First-principles data

## Mn2CeGe2(100) (I4/mmm), 3.9 Å slab
DFT-PBEsol results
remark: doubtful
density of electronic states g(E) within roughly 0.2 eV on either side of the Fermi level: 1.532 states/eV per atom
spin polarisation in the vicinity of the Fermi level: -60.09 %
maximum site-projected spin moment: 2.471 Bohr magnetons

## ZrAsBr (P3m1), freestanding sheet, 2L
PW91 results
remark: doubtful
harmonic average of the effective mass of holes over crystal directions: 0.885 m₀